Calculated properties

HISS gives Ir2SrGe2 [I4/mmm, No. 139] a calculated energy gap of 0.00 eV.